DFT results

Hf [P63/mmc], Mn in solid solution | r²SCAN (remark: this method missed its lab check on differences between solutes) | equilibrium activation energy for diffusion by the vacancy mechanism, relative to its most stable site 3.53 eV